DFT results

| compound | symmetry | system | method | remark | result |
|---|---|---|---|---|---|
| Sc-Pd-Zn compound Sc3Pd2Zn7 | C2/m | point defect Pt_Pd, 1 in 6 | HSE06 | - | N(E) within ~0.4 eV of EF 0.537 states/eV per atom |
| ScRh2PtB (scandium rhodium platinum boride) | P4/mmm | neutral point defect Rh_Pt, 30-atom cell, from the pure elements | MACE-MPA-0 (machine-learned potential) | - | formation energy E_f 0.0 eV |
| Pb4CdS5 (lead cadmium sulfide) | I4 | (110) surface plane, 6.5 Å film | PBEsol | - | conduction band minimum below the vacuum level 3.0 eV |
| AuAlS2 (gold aluminum sulfide) | P2/c | (010) surface plane, 3.5 Å film | mTASK | - | computed E_gap 2.7 eV |
| Mg-Zr-Ir-Al compound MgZrIrAl | F-43m | (110) surface plane, 6.8 Å film | vdW-DF3-opt1 | - | WF 3.9 eV |
| Mo3VTe8 (molybdenum vanadium telluride) | Pmm2 | neutral native vanadium interstitial, 24-atom cell, from the pure elements | rVV10 | - | formation energy E_f 0.2 eV |
| Fr2RbNbTe4 | I-42m | (100) surface, 18.4 Å film | PBEsol | doubtful: the cells may differ in a second way, such as a distortion that only some of them made, so their differences needn't come from the stated change | conduction band minimum below the vacuum level 3.7 eV |
| PtPd3Bi8 | R-3 | - | PBEsol | - | bulk modulus B0 87 GPa |